Computed values

Bi2Mg4O9 [P-3c1], O vacancy, Wyckoff position 12g (0.03, 0.37, 0.92)
functional: r²SCAN with HSE06 band edges
remark: further charges may be stable
emission FWHM at 300 K for electron capture in charge state +2: 0.57 eV

AgCuIn2S4 [I-42m], N substituting for S
functional: r²SCAN with HSE06 band edges
remark: further charges may be stable
emission FWHM at 300 K for electron capture in charge state 0: 0.23 eV

antifluorite Ca2Ge, Cr substituting for Ca
functional: r²SCAN with HSE06 band edges
emission FWHM at 300 K for electron capture in charge state +1: 0.22 eV

MgNb2O6 [Pbcn], F on O's site, site 8d at 0.08 0.12 0.59
functional: HSE06
emission FWHM at 300 K for hole capture in charge state 0: 0.72 eV

cubic HfV2O7 [Pa-3], N substituting for O, Wyckoff site 4b, x = 0.5, y = 0.5, z = 0.5
functional: r²SCAN with HSE06 band edges
emission FWHM at 300 K for electron capture in charge state 0: 0.71 eV

ordered Sc0.125Al0.875N [Cm], Mg substituting for Al, Wyck. 2a, frac. coords. 0.51 0 0.01
functional: HSE06
remark: further charges may be stable
emission FWHM at 300 K for electron capture in charge state 0: 0.58 eV

wolframite-type MgMoO4, C substituting for O, Wyckoff position 4g (0.28, 0.39, 0.06)
functional: r²SCAN with HSE06 band edges
remark: further charges may be stable
emission FWHM at 300 K for hole capture in charge state +3: 0.66 eV

Sm2CoScO6 [P2_1/c], Mg substituting for Sc
functional: r²SCAN with HSE06 band edges
remark: further charges may be stable
emission FWHM at 300 K for electron capture in charge state 0: 0.52 eV

ordered Ga0.5Al0.5F3 [R-3], Ti substituting for Al
functional: r²SCAN with HSE06 band edges
emission FWHM at 300 K for hole capture in charge state 0: 0.85 eV

Na2Ca3Si6O16 [P-1], Na on Ca's site, site 2i at 0.47 0.62 0.62
functional: r²SCAN with HSE06 band edges
remark: further charges may be stable
emission FWHM at 300 K for electron capture in charge state 0: 0.81 eV

zinc-blende ZnS [F-43m], N on S's site
functional: HSE06
remark: further charges may be stable
emission FWHM at 300 K for electron capture in charge state 0: 0.40 eV

InSiTe [R-3m], Si vacancy
functional: r²SCAN+rVV10 with HSE06 band edges
remark: further charges may be stable
emission FWHM at 300 K for electron capture in charge state -1: 0.18 eV

KNaS [Pnma], Na vacancy
functional: r²SCAN with HSE06 band edges
remark: further charges may be stable
emission FWHM at 300 K for electron capture in charge state 0: 0.43 eV

Sr2TeF2 [I4/mmm], F vacancy
functional: r²SCAN with HSE06 band edges
emission FWHM at 300 K for electron capture in charge state +1: 0.52 eV

Zn3TeS2 [Cc], Ni substituting for Zn, Wyck. 4a, frac. coords. 0.04 0.4 0.03
functional: r²SCAN with HSE06 band edges
emission FWHM at 300 K for hole capture in charge state -1: 0.25 eV

ordered Mg0.5Zn0.5Se [P3m1], native Se interstitial
functional: r²SCAN+rVV10 with HSE06 band edges
emission FWHM at 300 K for electron capture in charge state +1: 0.32 eV